formula	symmetry	method	remark	formation energy [eV per atom]	observed
MoSi8W3	Cmmm	DFT (LDA)	doubtful: it includes the strain energy of another functional's geometry	-0.5	-
Ge4Ru3W	R3	hybrid DFT (HSE06)	doubtful: it includes the strain energy of another functional's geometry	-0.2	-
B3 magnesium sulfide	-	DFT (LDA)	-	-1.5	MgS (Fm-3m): formation enthalpy -347.5 kJ/mol
Au3SbY4	I4/mmm	DFT-PBEsol	-	-0.9	-
CrMnIrNi	Pmmm	RPA@PBEsol	not the ground state; doubtful: it includes the strain energy of another functional's geometry	-0.1	-
Ir2PtNi	Cmcm	vdW-DF2	doubtful: it includes the strain energy of another functional's geometry	0.2	-
HfO6SrTi2	P-6m2	DFT-PBEsol	-	-2.5	-
ScZnAlSn	Pmmm	revTPSS	doubtful: it includes the strain energy of another functional's geometry	-0.4	-